[r2SCAN on HSE06 geometries] α-gallium nitride, complex of boron on the gallium site and scandium on the gallium site, charge +1, spin 1/2, about Cs symmetry, nucleus: Ga with 4 N at 1.92 to 1.96 Å, 1.96 Å from the atom with the most spin: ⁶⁹Ga quadrupolar coupling constant CQ = 13.5 MHz, integrated spin magnetization in the atom's Voronoi volume = -0.005 electrons
[DD-PBE0 on HSE06 geometries] β-Ga2O3 [C2/m], Fe on Ga's site next to Li on Ga's site, charge -1, spin 2, on the Ga site with 4 O at a mean 1.84 Å and the Ga site with 6 O at a mean 2.00 Å, about C1 symmetry, nucleus: Ga with 6 O at 1.93 to 2.07 Å, 3.03 Å from the atom with the most spin: ⁶⁹Ga quadrupolar coupling constant CQ = 19.4 MHz, integrated spin magnetization in the atom's Voronoi volume = 0.007 electrons